BaGa2Ge2 (I4/mmm) by PBE => net magnetic moment 0.0 μB per atom
TmHg2Zn (Fm-3m) by PBEsol (remark: 4f moments left out) => net magnetic moment 0.0 μB per atom
WO$_{3}$ (R3, #146) by r²SCAN => net magnetic moment 0.0 μB per atom
SrNiSn3 (I4mm) by r²SCAN => net magnetic moment 0.0 μB per atom
Ge3P2 (C2/m) by r²SCAN => net magnetic moment 0.0 μB per atom
Na$_{2}$ZnSnSe$_{4}$ (C2, #5) by r²SCAN+rVV10 => net magnetic moment 0.0 μB per atom
LiLaIn2I6 (R3) by r²SCAN+rVV10 => net magnetic moment 0.0 μB per atom
Au$_{3}$InSb$_{2}$ (Cmcm, #63) by r²SCAN+rVV10 => net magnetic moment 0.0 μB per atom
SiI$_{2}$ (P$\bar{3}$m1, #164) by r²SCAN+rVV10 => net magnetic moment 0.0 μB per atom
HfRh$_{2}$Pt (P4/mmm, #123) by r²SCAN => net magnetic moment 0.0 μB per atom
NaZrMnH$_{6}$ (P6$_{3}$mc, #186) by r²SCAN => net magnetic moment 0.0 μB per atom
PtCu$_{2}$Zn (P4/mmm, #123) by r²SCAN => net magnetic moment 0.0 μB per atom
Ca2Pd4Zn3Al3 (P6/mmm) by r²SCAN+rVV10 => net magnetic moment 0.0 μB per atom
YMgSnH (P-6m2) by r²SCAN => net magnetic moment 0.0 μB per atom
RbCdSb (P6$_{3}$/mmc, #194) by r²SCAN => net magnetic moment 0.0 μB per atom
Ca2Cu2Ga (Immm) by PBEsol => net magnetic moment 0.0 μB per atom